First-principles data

## wurtzite Al0.75Sc0.25N with Zr on 6.25% of the cation sites and compensating vacancies on 2.08% of the cation sites, (0001) film at -1% biaxial strain, one quasi-random Al32Sc12Zr3N48 cell, lowest unconstrained path found for polarization reversal in 48 formula units
LDA results
remark: not checked against measurements
barrier height for polarization switching: 62.3 meV per formula unit

## C-type Y2O3, Bi dopant on an Y site (BiY), Y site surrounded by 6 O atoms averaging 2.28 Å away, m_tot(q = -2) = 0 μB, m_tot(q = -3) = 1 μB, q = -3 not in its ground-state configuration
r2SCAN results
remark: one charge is never the lowest (negative U); one charge would lose its carrier to a band; such barriers missed their lab check, and real ones can be far lower
classical activation energy for electron capture at charge -2, from the CC diagram: 0.47 eV

## the aqueous cleavage of the Si-Ge bond of SiH(GeH3)(OH)-GeH3 (a cluster model of SiGe) by HF2⁻ with NH4⁺, 3 further explicit waters, etchant at 1 mol/L, its parts already together, associative path
r2SCAN-D4/SMD//B3LYP-D4 results
remark: this method missed its lab check; the change with temperature is unreliable; ωB97M-V's barriers for Ge and SiGe are far above those from measured etch rates
base-10 logarithm of the per-bond Eyring rate in s⁻¹ at 80 °C and a pre-associated etchant concentration of 1 mol L⁻¹: 3.4

## diamond cubic Si [Fd-3m], Te on Si's site next to interstitial O, net spin 0 μB at charge +2 and 1 μB at charge +1
HISS results
remark: such barriers missed their lab check, and real ones can be far lower
Marcus-theory energy barrier to electron capture, initial charge +2: 0.78 eV

## hydroxylated m-HfO2(-111) slab carrying 2.3 terminal OH and 2.3 bridging OH groups per square nanometre, reaction O-H* + O-SiH(NMe2)2* → (O)2SiH(NMe2)* + HNMe2 (later ligand exchange; following O-H* + SiH(NMe2)3 → O-SiH(NMe2)2* + HNMe2; the grafted Si is bonded to one O of the surface), periodic cell with a 1.31 nm² cross section
rev-vdW-DF2//r2SCAN+rVV10 results
remark: not checked against measurements; other bonds change too; the by-product is still bonded
reaction energy to the adsorbed products, before desorption: 0.78 eV

## zinc blende GaAs [F-43m], Ga-Ga pair (GaAs–GaAs), charge +1, spin 1/2, about Cs symmetry, nucleus: Ga with 3 As at 2.44 to 2.46 Å and 1 Ga at 2.56 Å, 2.56 Å from the atom with the most spin, mean of 2 alike
PBEsol on HSE06 geometries results
remark: the ground state is unsure
Voronoi spin population of the atom: 0.103 electrons

## H atom transfer from adsorbed CH3NH to the Al-terminated Ni2Al3(10-11) surface, leaving CH2NH*
r2SCAN+rVV10//rev-vdW-DF2 results
remark: the same calculation in rev-vdW-DF2 missed its lab check; the barrier may be too low, as DFT didn't follow the whole path
forward barrier Ea,fwd, referenced to the adsorbed reactant: 1.42 eV

## monoclinic Ga2O3, vacancy-Zr pair (VGa–ZrGa), occupying the Ga(4 O, mean 1.84 Å) and Ga(6 O, mean 2.00 Å) sites, net magnetization 1 μB in charge state -1 and 0 μB in charge state -2, metastable configuration in charge states -1 and -2
r2SCAN results
remark: one charge is never the lowest (negative U)
mass-weighted lattice relaxation ΔQ between the -1 and -2 charge states: 2.29 amu^½ Å
largest atomic displacement between the -1 and -2 charge states: 0.16 Å

## structurally distorted (100)-oriented cubic TaN with a bare surface, surface Ta atom (bonded to 5 N, and to Pt of the adsorbate; 0.5 Å below the adsorbate-free surface's top heavy atom) beside intact adsorbed Pt(MeCp)Me3, adsorption density 0.65 nm⁻²
r2SCAN ΔSCF on r2SCAN+rVV10 geometries results
remark: its lab check passed, but had no case like this; the thin slab distorts; the surface is metastable, as it has a lower form; partly dissociated, with a bond stretched by over 18%; the slab is probably too thin, so it may be 0.4 eV off; its calibration, in a metal, may not carry over
Ta 4f7/2 BE (vs. EF, one-point calibration to experiment): 24.10 eV

## bare Cu(100), N atom (in FN; bonded to F, and to 4 Cu of the surface) of reacted NF3 (split into FN (on Cu) and 2 × F (on Cu)), coverage 0.99 per nm²
RPBE ΔSCF on r2SCAN+rVV10 geometries results
remark: not checked against measurements; other products may be lower
work-function-corrected N 1s binding energy shift vs. N with 3 bonded F neighbours in NF3 vapour (Φ of the adsorbate-free surface added): -11.16 eV

## baddeleyite (ZrO2), F-Cl pair (FO–ClO), charge -1, spin 1/2, on the O site with 3 Zr at a mean 2.09 Å and the O site with 3 Zr at a mean 2.09 Å, about C1 symmetry, nucleus: Zr with 7 O at 2.06 to 2.26 Å, 3.19 Å from the atom with the most spin
HSE06 results
remark: this charge is never the stable one
Voronoi spin population of the atom: 0.146 electrons
atomic s spin population ρs (PAW sphere): 0.010 electrons
site-projected net spin of p character (PAW sphere): 0.001 electrons
Nd↑ − Nd↓ in the atom's PAW sphere: 0.101 electrons
f-orbital spin population in the atom's PAW sphere: 0.001 electrons

## α-quartz SiO2 [P3221], Bi on Si's site, charge 0, spin 1/2, about C1 symmetry, nucleus: O with 2 Si at 1.59 to 1.60 Å, 2.54 Å from the atom with the most spin
DD-PBE0 on HSE06 geometries results
¹⁷O A_iso: -8.69 MHz
anisotropic part b of the ¹⁷O hyperfine interaction (A∥ = a_iso + 2b): -2.09 MHz
¹⁷O quadrupolar coupling constant CQ: -5.27 MHz
Voronoi spin population of the atom: 0.011 electrons